crystal  symmetry  system  theory  number of Ga atoms inserted per formula unit
orthorhombic Sr-Cu-Al compound Sr2Cu2Al  Immm  element: Ga  the filling of voids (a learned potential's choice of filling)  2